{"formula": "Cl8 Ga2 Hf1 Pb1", "sg": "P2/m, no. 10", "xc": "r²SCAN+rVV10", "electrons per atom (filled shells, Pb 6s)": 2.0, "band centre from the valence band top (filled shells, Pb 6s) [eV]": -6.93, "electrons per atom (filled shells, Pb 6p)": 1.2, "electrons per atom (filled shells, Ga 4s)": 1.9, "band centre from the valence band top (filled shells, Ga 4s) [eV]": -2.55, "electrons per atom (filled shells, Ga 4p)": 0.8}
{"formula": "Ca2 Cu1 O6 Ru1", "sg": "P2_1/c, no. 14", "xc": "r²SCAN+U", "energy above hull [meV/atom]": 29, "density [g/cm³]": 5.09}
{"formula": "Br6 Ce1 Fr2 Li1", "sg": "Fm-3m, no. 225", "xc": "HSE", "calculated band gap [eV]": 4.80}
{"formula": "K1 Na1 O3 Ti1", "sg": "C2/c, no. 15", "xc": "r²SCAN", "elastic constant (C44) [GPa]": 29.3, "elastic constant (C55) [GPa]": 19.8, "elastic constant (C66) [GPa]": 19.6, "elastic constant (C15) [GPa]": -8.6, "elastic constant (C25) [GPa]": -1.1, "elastic constant (C35) [GPa]": -25.4}
{"formula": "Au1 Sb3 Te4 Y8", "sg": "R-3m, no. 166", "xc": "r²SCAN+rVV10", "mean Bader charge (Y) [e]": 1.72, "mean Bader charge (Au) [e]": -2.33, "mean Bader charge (Sb) [e]": -1.85, "mean Bader charge (Te) [e]": -1.47}
{"formula": "F1 Ra1 Se1", "sg": "C2/m, no. 12", "xc": "r²SCAN+rVV10", "electron density of states mass [m_e]": 2.1, "effective density of conduction states at 300 K [per cm³]": 7.8e+19, "distance to the next conduction band [eV]": 1.91, "hole mass [m_e]": 2.2, "hole density of states mass [m_e]": 5.7, "effective density of valence states at 300 K [per cm³]": 3.4e+20}
{"formula": "Co3 N1 Nb3", "sg": "Fd-3m, no. 227", "xc": "r²SCAN", "nearest neighbours (Nb–N) [Å]": 2.15, "nearest neighbours (Co–Co) [Å]": 2.41}
{"formula": "In5 Rh2 Y1", "sg": "Immm, no. 71", "xc": "r²SCAN", "absorption of a small sphere in water (400 to 700 nm) [μm²/μm³]": 16, "absorption of a small sphere in water (700 to 1350 nm) [μm²/μm³]": 5.4}
{"formula": "Au4 Ba2 Bi3 In1", "sg": "P-4m2, no. 115", "xc": "r²SCAN+rVV10", "unscreened plasma energy of free electrons [eV]": 3.65, "least unscreened plasma energy over polarisations [eV]": 2.08, "lowest plasmon [eV]": 10.79, "sunlight absorbed by an opaque piece [%]": 44, "daylight through a 10 nm film [%]": 26, "width of hyperbolic range [eV]": 0.00}
{"formula": "Ca2Mg3Au2Ga", "sg": "Cm", "xc": "r²SCAN", "elastic constant (C46) [GPa]": 5.0}
{"formula": "Aurivillius-phase strontium bismuth tantalate", "sg": "Cmc2_1, no. 36", "xc": "r²SCAN", "elastic constant (C11) [GPa]": 125, "elastic constant (C12) [GPa]": 47.1, "elastic constant (C13) [GPa]": 26.0, "elastic constant (C22) [GPa]": 232, "elastic constant (C23) [GPa]": 54.6, "elastic constant (C33) [GPa]": 207}
{"formula": "Ag2CdIBr3", "sg": "P1", "xc": "r²SCAN+rVV10", "electrons per atom (filled shells, Br 4p)": 5.6, "band centre from the valence band top (filled shells, Br 4p) [eV]": -2.47}
{"formula": "Cs2 O14 Po2 U3", "sg": "P-1, no. 2", "xc": "r²SCAN", "volume [Å³/atom]": 19.1}
{"formula": "B6 Ni21 W2", "sg": "Fm-3m, no. 225", "xc": "r²SCAN", "energy of formation [eV/atom]": -0.22}
{"formula": "As1 I1 Sr1 Zn1", "sg": "R-3m, no. 166", "xc": "r²SCAN+rVV10", "electron mass (in the ab plane) [m_e]": 0.10}
{"formula": "Fe1 O6 Po1 Y1", "sg": "P-31c, no. 163", "xc": "r²SCAN+U", "distance to the next valence band of its spin [eV]": 0.00}
{"formula": "C3 In1 Y3", "sg": "Pmma, no. 51", "xc": "r²SCAN", "electrons per atom (filled shells, Y 4d)": 1.9, "band centre from the Fermi level (filled shells, Y 4d) [eV]": -2.90, "electrons per atom (filled shells, In 5s)": 1.1, "band centre from the Fermi level (filled shells, In 5s) [eV]": -5.61, "electrons per atom (filled shells, In 5p)": 2.1, "band centre from the Fermi level (filled shells, In 5p) [eV]": -2.42}
{"formula": "RhO(OH) (rhodium oxyhydroxide)", "sg": "Pmn2_1, no. 31", "xc": "r²SCAN with spin–orbit coupling", "valence spin splitting [meV]": 18, "conduction spin splitting [meV]": 0.00}
{"formula": "Ga1 O8 Sb2 Tl1", "sg": "Cmmm, no. 65", "xc": "r²SCAN", "energy of formation [eV/atom]": -1.47}
{"formula": "O8 Ta2 Te1", "sg": "C2/m, no. 12", "xc": "r²SCAN", "electron mass (at 2° from [101]) [m_e]": 0.51, "electron mass (along b) [m_e]": 0.90, "electron mass (at 20° from [10−1]) [m_e]": 2.1}
{"formula": "ScTiCu4ZnGa", "sg": "P4/mmm", "xc": "r²SCAN", "elastic constant (C11) [GPa]": 224, "elastic constant (C12) [GPa]": 53.2, "elastic constant (C13) [GPa]": 114, "elastic constant (C33) [GPa]": 165, "elastic constant (C44) [GPa]": 83.9, "elastic constant (C66) [GPa]": 24.4}
{"formula": "Cs3I2Cl", "sg": "P-3m1", "xc": "HSE", "calculated band gap [eV]": 5.02}
{"formula": "Al1 Hf1 Ti4", "sg": "Cmmm, no. 65", "xc": "r²SCAN", "quadrupole coupling size (Al) [MHz]": 4.36, "highest NQR line (Al) [MHz]": 1.31}
{"formula": "S1 Se3 Si2", "sg": "Cm, no. 8", "xc": "r²SCAN+rVV10", "electron density of states mass [m_e]": 1.0, "effective density of conduction states at 300 K [per cm³]": 2.5e+19, "distance to the next conduction band [eV]": 1.31, "hole mass [m_e]": 1.7, "hole density of states mass [m_e]": 2.8, "effective density of valence states at 300 K [per cm³]": 1.2e+20}